DFT results

We ran HSE06 at r2SCAN's lattice on a pair made of a substitutional Ge impurity and a substitutional B impurity (Ge_{Si}–B_{Si}) in diamond cubic Si (charge -1, C3v symmetry, local vibrational mode: the 2nd highest of 2) and found that its harmonic wavenumber for a supercell of 64 lattice sites with single-k-point sampling is 555 cm⁻¹.
When a loss peak (mostly the O-H stretch of weakly hydrogen-bonded OH bonded to Si; the higher in wavenumber of 2 such) in the infrared difference spectrum (after less before, reacting groups only, field normal to the surface, 20 cm-1 line width) of the step Hf-O-H* + HfCl4 → Hf-O-HfCl3* + HCl (earlier: HfCl4 binds at O-H and loses Cl as HCl, then H2O replaces the grafted group's Cl with OH, releasing HCl (three times)) on hydroxylated (101) face of α-cristobalite SiO₂ with 4.9 OH nm⁻² present as single silanols (lateral cell size 1.6 nm²) is calculated with r2SCAN+rVV10 (remark: such values missed their lab check in r2SCAN+rVV10; the product may have lower forms), the harmonic frequency is 3750 cm⁻¹.